Calculated properties

HSE gives F on O's site in a stack of amorphous Al2O3 between W(110) electrodes with 6.2 more O per nm² (1.8 Å from the electrode's outer plane at interface 1, at a site bonded to 1 Al + 3 W, 8.8×10¹³ per cm²) (remark: one site in one model; the defect moves or rebonds away from this site; only its sign was checked against measurements) an electron injection barrier shift (positive = EWF increase) of 0.27 eV.